First-principles data

Within HSE06, with the vacuum from r²SCAN+rVV10, a HfBrCl(0001) slab in P-3m1 is found to have an ionisation energy by HSE06 of 3.99 eV and an electron affinity by HSE06 at the most stable face of 2.71 eV.
Mg-doped GaAs (1×10¹³ cm⁻³) under +0.44% strain was studied in VASP (r²SCAN), where its binding energy equals 20.5 meV, its rms radius equals 4.59 nm and its freeze-out temperature equals 28.0 K.